| Crystal | Symmetry | Case | Method | Remark | Result |
|---|---|---|---|---|---|
| the gas-phase dissociative ionization e⁻ + Sc(vinyl)3 → Sc(vinyl)2 + C2H3⁺ + 2 e⁻ | - | - | ωB97M-V//ωB97X-D3(BJ) | not checked against measurements; unsure, as CCSD(T) disagrees | thermochemical threshold energy at 0 K 12.05 eV |
| monoclinic hafnium(IV) oxide | P2_1/c, #14 | Zr_Hf–Cu_i, charge +1, atom: O with 1 Cu at 1.97 Å, 2 Hf at 2.14 to 2.16 Å and 1 Zr at 2.15 Å, 2.0 Å from the defect | HSE06 ΔSCF on r2SCAN geometries | such values missed their lab check | core-level O 1s binding-energy shift (relative to the same site in the perfect crystal) 0.59 eV; core-level O 1s binding-energy shift (relative to the mean over O's sites in the perfect crystal) 0.33 eV |
| amorphous In-Ga-Zn oxide (In:Ga:Zn = 1:3:6) | - | O atom (bonded to 2 Ga and 1 Zn; 3.14 Å from the defect) at interstitial H (charge +1; as a hydroxyl; nearest metals Ga at 2.4 Å, Ga at 2.5 Å, Zn at 2.8 Å, In at 3.4 Å and Zn at 3.5 Å) | HSE06 on r2SCAN geometries | such values missed their lab check; a learned potential made the glass | quadrupole coupling C_Q of ¹⁷O 4.82 MHz |
| reaction PtCl2(CO)2* → PtCl2(CO)* + CO* on Si-terminated PtSi(011) (axes b < a < c) precovered with 5.7 I per nm² | - | 1.58 nm² cell | optB88-vdW//rev-vdW-DF2 | the same calculation in rev-vdW-DF2 missed its lab check on clean surfaces' barriers; the surface itself rearranges; it may split as it lands; the layer rearranges into a higher form than its reference, and a lower one may exist; getting through the layer probably has a higher barrier; only an estimate, as no saddle converged | activation barrier from the adsorbed reactant 1.35 eV |
| a-InZnO (In:Zn = 2:1) | - | In atom (bonded to 4 O; 3.05 Å from the defect) at an O vacancy holding two H (charge +2; as one H on metal and a hydroxyl; the missing O was bonded to 4 In; nearest metals In at 1.9 Å, In at 2.0 Å, In at 2.4 Å, In at 2.6 Å and In at 3.3 Å) | r2SCAN meta-GGA | such values missed their lab check, which had only other elements; a learned potential made the glass; includes a lasting rearrangement of the glass | quadrupole coupling C_Q of ¹¹⁵In -333 MHz; field-gradient asymmetry η 0.43 |
| zincite (zinc monoxide) | - | Ag_Zn–S_O, in its lowest form at each charge | DD-r2SCAN | not checked against measurements | lowest principal value of the elastic dipole (positive if it expands the crystal) (charge -1, Fermi level at the valence band top) 15.3 eV; middle principal value of the elastic dipole (positive if it expands the crystal) (charge -1, Fermi level at the valence band top) 16.8 eV; highest principal value of the elastic dipole (positive if it expands the crystal) (charge -1, Fermi level at the valence band top) 17.4 eV |
| amorphous InGaZnO4 generated with a cooling rate of 3 K/ps | - | O atom (neighbours Ga at 1.88 Å (which has 4 O), Ga at 1.88 Å (5 O), In at 2.07 Å (5 O); 3.93 Å from the defect) at an O vacancy (charge 0; the missing O was bonded to 2 In, 1 Ga and 1 Zn; nearest metals Zn at 1.5 Å, In at 1.9 Å, Ga at 2.1 Å, In at 3.0 Å and Ga at 3.6 Å), 1 eV broadening, energy scale calibrated to ZnO's measured peak | LAK with a full core hole on r2SCAN geometries | not checked against measurements; a learned potential made the glass; includes a lasting rearrangement of the glass | peak cross-section of the O K-edge absorption (1st of 2 peaks) 0.62 Mb; peak cross-section of the O K-edge absorption (2nd of 2 peaks) 1.36 Mb |
| sulfur-vacancy–fluorine complex near the interface of amorphous-HfO2-capped monolayer MoS2 | - | 1.5 Å into the monolayer MoS2 from interface 1 | r2SCAN+rVV10 | one site in one model; the same calculation in HSE06 missed its lab check | transition level above valence band of monolayer MoS2 (+1/0) 1.16 eV |
| monoclinic ZrO2 | P21/c | Rh on Zr's site, charge +1, spin 1, about C1 symmetry, nucleus: O with 1 Rh at 2.14 Å and 3 Zr at 2.17 to 2.45 Å, 2.14 Å from the atom with the most spin | DD-PBE0 on HSE06 geometries | - | isotropic ¹⁷O hyperfine coupling a -2.22 MHz; axial ¹⁷O hyperfine coupling b (A∥ = a + 2b) -3.40 MHz; quadrupole coupling eQVzz/h of ¹⁷O -4.50 MHz; net spin on the atom (in its Voronoi cell) 0.030 electrons |
| Si0.5Ge0.5(100)-(2×1):H with one H per dimer atom | - | surface Si atom (bonded to 2 H and 2 Si; 0.1 Å below the adsorbate-free surface's top heavy atom) beside intact adsorbed CH2, coverage 0.82 per nm² | r2SCAN on r2SCAN+rVV10 geometries | one random arrangement of the alloy; partly dissociated, with a bond stretched by over 18%; at best metastable, as a reacted form is lower; a bond of the surface opens | Bader charge of Si (ground state) 0.94 e; Bader charge of Si (with the core hole, counting its charge) -0.15 e |
| aqueous reaction in which a water molecule cleaves the B-O bond of B(OH)2-OSi(OH)3 (model cluster for borosilicate glass) | - | 6 further explicit waters, in pure water, associative path | PBE0-D3(BJ)/SMD//B3LYP-D4 | this method missed its lab check | Gibbs energy barrier at 25 °C (largest rise from the reactants or any minimum reached first) 36.5 kJ/mol; log10 of the Eyring rate per bond in s⁻¹ (25 °C, in pure water) 6.4 |
| ordered Hf0.5Zr0.5O2 | Pc, #7 | v_O–v_O, on the O site with 2 Hf + 1 Zr neighbours at a mean 2.11 Å and the O site with 2 Hf + 2 Zr neighbours at a mean 2.19 Å, net spin 1 μB at charge -1 and 0 μB at charge -2, in a metastable form at charge -1 | HSE06 hybrid DFT | one charge is never the lowest (negative U); such values missed their lab check | relaxation energy (charge -1, from the geometry of charge -2) 0.73 eV; Huang Rhys factor (charge -1, from the geometry of charge -2) 27; effective phonon energy (charge -1, along the -1/-2 configuration coordinate) 19 meV; relaxation energy (charge -2, from the geometry of charge -1) 0.75 eV; Huang Rhys factor (charge -2, from the geometry of charge -1) 27; effective phonon energy (charge -2, along the -1/-2 configuration coordinate) 19 meV |
| the second transition state in the aqueous cleavage of the Si-N bond of Si(NH2)2(OH)-NHSiH3 (a cluster model of silicon nitride) by H3PO4 | - | 1 further explicit water, etchant at 1 mol/L, associative path; at this point: 2 H transfers | B3LYP-D4/C-PCM | - | Si-N distance (bond to the leaving group) 1.724 Å; magnitude of the imaginary frequency 564 cm-1 |
| first reaction intermediate in the aqueous-phase scission of the Si–Ge linkage of SiH2(GeH3)–GeH3 (modelling SiGe) by F⁻ | - | 4 further explicit waters, etchant at 1 mol/L, associative path; at this point: adduct | B3LYP-D4/C-PCM | - | Si-Ge distance (bond to the leaving group) 2.394 Å; Si-F distance (new bond) 1.824 Å; angle between the new bond and the bond to the leaving group 92 degrees |
| bare AlN(10-10) | - | ordered monolayer of the thiol C12H23F3S (R-SH → RS* + H*, R = 12,12,12-trifluorododecyl, H* on a surface anion), 4.32 molecules per nm², 2 per cell | optB88-vdW on rev-vdW-DF2 geometries | this kind of calculation missed its lab check; such changes were mostly too negative | change in work function on coating (the step in the vacuum level, with no band bending) 1.41 eV |
| the gas-phase protolysis PtF5I + HI → PtF4I2 + HF | - | - | ωB97M-V//ωB97X-D3(BJ) | this method missed its lab check on activation energies; a lower saddle may exist; one step's saddle wasn't found in DFT; strong spin-orbit coupling is left out | transition-state enthalpy at 298 K (relative to the separated reactants, triplet path, step 2 of 2) -161.8 kJ/mol |
| rhombohedral YOF | R-3m | interstitial Ar | HSE06 hybrid DFT | a lower state may be missing; the carriers may be the host's own; a charge may not be stable; a further charge may be stable; this method missed its lab check | highest stable charge 1 e; lowest stable charge -2 e |
| one Na atom on a free-standing 1H-MoSe2 sheet missing one complete MoSe_6 trigonal prism | - | at the transition state for passing through | r2SCAN+rVV10 | - | distance from the sheet's mid-plane 0.00 Å; Bader charge of Na 0.79 e; Hirshfeld moment of Na 0.02 μB; net spin moment 1 μB; shortest Na-Mo distance 3.22 Å; deformation energy of the sheet 0.13 eV |
| regular Si atom (as a self-trapping site) near the interface of HfO2/nitrided SiO2 on Si(001) | - | 1.1 Å into the amorphous SiO2 from interface 3, the second interface of SiO2 with HfO2, at a site bonded to 2 N + 2 O | r2SCAN meta-GGA | one site in one model; shallow levels aren't counted | stable charge across the gap of Si 0.00 e |
| a single Ta adatom on Ti(0001) under 1.5% of biaxial compression | - | - | RPBE | the same calculation in r2SCAN+rVV10 missed its lab check on metal adatoms; functionals disagree on its spin | adsorption energy from the free atom (negative if bound) -5.606 eV |
| Mo3Al | Pm-3n, #223 | unsupported (110) film with a thickness of 0.61 nm, made, 7 atomic layers, both faces Mo-terminated and cut 0.87 Å above the next Al layer, 300 K, current along [1-10] | PBEsol + non-self-consistent spin-orbit coupling on rescaled r2SCAN geometries | not checked against measurements; functionals differ widely on its moments | ballistic conductance per width (Fermi level shifted by -0.2 eV) 3.60 G₀/nm; ballistic conductance per width (Fermi level shifted by -0.1 eV) 3.84 G₀/nm; ballistic conductance per width (Fermi level shifted by +0.1 eV) 4.06 G₀/nm; ballistic conductance per width (Fermi level shifted by +0.2 eV) 3.59 G₀/nm |
| free-standing ZrO2 slab (parent phase: monoclinic P21/c, orientation: (001), cation layers: 6) | - | 2×1 cell, bare, doped with 2 La for Zr and 1 O vacancy per 54 Å² cell, dopants in the middle layers | r2SCAN+rVV10 | not checked against measurements; the doped film is only metastable; the k-mesh can miss a band edge | ionisation energy (face with the higher vacuum level) 8.14 eV; ionisation energy (face with the lower vacuum level) 7.77 eV; electron affinity (face with the higher vacuum level) 4.18 eV; electron affinity (face with the lower vacuum level) 3.81 eV; calculated band gap (counting any surface states) 3.96 eV |
| alpha-quartz SiO2 | P3221 | F on O's site next to interstitial H, net spin 1 μB at charge +1 and 0 μB at charge 0 | HSE06 hybrid DFT | one charge is never the lowest (negative U); from an extrapolated curve; such values missed their lab check | relaxation energy (charge +1, from the geometry of charge 0) 1.84 eV |
| amorphous In-Ga-Zn oxide (In:Ga:Zn = 3:2:1) | - | In atom (bonded to 6 O; 3.62 Å from the defect) at an O vacancy holding one H (charge -1; as H on metal; the missing O was bonded to 2 In, 1 Ga and 1 Zn; nearest metals Ga at 1.9 Å, Zn at 2.1 Å, In at 2.2 Å, In at 2.4 Å and In at 3.6 Å) | r2SCAN meta-GGA | not checked against measurements; a learned potential made the glass; it may ionize in a larger cell; metals trap two of the electrons, and in HSE06 such forms are almost never as stable as charge +1; without the cell's charged background, about 0.2 eV higher per unit of positive charge; with the core hole its sign may differ | initial-state In 1s binding-energy shift (relative to its element's mean in the defect-free film) -0.35 eV; initial-state In 1s binding-energy shift (relative to the same atom without the defect) -0.03 eV |
| a-GaZnO (Ga:Zn = 2:1) | - | O atom (neighbours Ga at 1.82 Å (which has 4 O), Zn at 1.93 Å (4 O), Zn at 1.94 Å (4 O)), defect-free, quenched sample 2, 1 eV broadening, energy scale calibrated to ZnO's measured peak | LAK with a full core hole on r2SCAN geometries | not checked against measurements; a learned potential made the glass | peak cross-section of the O K-edge absorption (1st of 2 peaks) 1.21 Mb; peak cross-section of the O K-edge absorption (2nd of 2 peaks) 0.40 Mb |
| HfCl4 + CH3SH → Hf(CH3S)Cl3 + HCl (gas-phase protonolysis) | - | - | transition-state theory with Eckart tunneling on CCSD(T)//ωB97X-D3(BJ) | the same calculation in ωB97M-V missed its lab check on rates; its basis overbinds saddles with such heavy atoms, so the barrier is probably too low | log10 of the rate constant in cm³ molecule⁻¹ s⁻¹ (100 °C, high-pressure limit) -22.7; log10 of the rate constant in cm³ molecule⁻¹ s⁻¹ (200 °C, high-pressure limit) -20.8; log10 of the rate constant in cm³ molecule⁻¹ s⁻¹ (300 °C, high-pressure limit) -19.6; log10 of the rate constant in cm³ molecule⁻¹ s⁻¹ (400 °C, high-pressure limit) -18.7 |
| Si-O bond breaking by HF(aq) in SiO2 modeled as a Si(OH)F2-OSiH3 cluster | - | 1 further explicit water, etchant at 1 mol/L, associative path | DLPNO-CCSD(T)/CBS//B3LYP-D4 plus ωB97M-V/SMD solvation | this method missed its lab check; a structure keeps a stray imaginary mode | Gibbs energy of the fourth transition state relative to the separated reactants (Si-O breaks, 25 °C) 30.4 kJ/mol |
| Zr grain-boundary diffusion in fcc Rh along the Σ5 (210)[001] symmetric tilt boundary | - | - | r2SCAN meta-GGA | this method missed its lab check | segregation energy from its most stable site in bulk Rh (negative if bound) -0.61 eV |
| (Mg, W)-codoped w-GaN with Mg on 12.5% and W on 4.17% of cation sites | - | stress-free, one quasi-random Ga40Mg6W2N48 cell | r2SCAN meta-GGA | the same calculation in r2SCAN+rVV10 missed its lab check | optical permittivity perpendicular to c 5.55; optical permittivity along c 5.82 |
| Sb_Ta in a-Ta50C25N25 | - | mean over sites | RPBE on r2SCAN geometries | not checked against measurements; a learned potential made the glass | substitution energy (against bulk Sb and bulk Ta) 3.81 eV |
| a-GaZnO (Ga:Zn = 1:5) | - | H atom (of a hydroxyl; nearest O at 0.969 and 2.77 Å; its O has Ga at 1.93 Å (which has 4 O), Zn at 2.07 Å (4 O), Zn at 2.31 Å (5 O)) at interstitial H (charge +1; as a hydroxyl; nearest metals Ga at 2.5 Å, Zn at 2.6 Å, Zn at 2.9 Å, Zn at 2.9 Å and Zn at 3.0 Å) | LAK on r2SCAN geometries | such values missed their lab check, which had only other elements; a learned potential made the glass | quadrupole coupling C_Q of ²H 0.294 MHz; field-gradient asymmetry η 0.04 |
| reaction Ni(Me-amd)* → Ni(CH3NC(CH3)NCH2)* + H* on Al-terminated NiAl(100) | - | Me-amd: N,N'-dimethylacetamidinate | harmonic transition-state theory on r2SCAN+rVV10//rev-vdW-DF2 | the same calculation in rev-vdW-DF2 missed its lab check on barriers; the barrier may be too low, as DFT didn't follow the whole path | log10 of the forward rate constant in s⁻¹ (200 °C) 9.0; log10 of the forward rate constant in s⁻¹ (300 °C) 9.7; log10 of the forward rate constant in s⁻¹ (400 °C) 10.2; log10 of the backward rate constant in s⁻¹ (300 °C, per site at unit coverages) 6.2 |